{"compound": "magnesium oxide (MgO)", "system": "Ti_Mg-Ga_Mg pair, charge -1, S = 1, approximately C2v symmetry", "method": "DD-PBE0 on HSE06 geometries", "net spin on all the Ga atoms [electrons]": -0.01, "net spin on all the Mg atoms [electrons]": 0.07, "net spin on all the O atoms [electrons]": 0.23, "net spin on all the Ti atoms [electrons]": 1.70}
{"compound": "ordered Hf₀.₅Zr₀.₅O₂", "space_group": "Pc", "system": "V_O-Ga_Hf pair, polar orthorhombic phase, alternating Hf/Zr (001) layers, charge state 0, S = 1/2, O site coordinated by 2 Hf and 1 Zr (average distance 2.11 Å), approximately C1 symmetry", "method": "r2SCAN on HSE06 geometries", "remark": "this charge is never the stable one", "net spin on all the Ga atoms [electrons]": 0.42, "net spin on all the Hf atoms [electrons]": 0.07, "net spin on all the O atoms [electrons]": 0.41, "net spin on all the Zr atoms [electrons]": 0.10}
{"compound": "wurtzite GaN", "space_group": "P63mc", "system": "interstitial Rh, charge +1, spin 1, about C3v symmetry", "method": "r2SCAN on HSE06 geometries", "net spin on all the Ga atoms [electrons]": 0.09, "net spin on all the N atoms [electrons]": 0.56, "net spin on all the Rh atoms [electrons]": 1.35}
{"compound": "β-Ga2O3", "space_group": "C2/m", "system": "K on Ga's site, charge +1, spin 3/2, on the Ga site with 4 O at a mean 1.84 Å, about C1 symmetry", "method": "DD-PBE0 on HSE06 geometries", "remark": "a lower, rearranged state exists", "net spin on all the Ga atoms [electrons]": -0.06, "net spin on all the K atoms [electrons]": 0.05, "net spin on all the O atoms [electrons]": 3.01}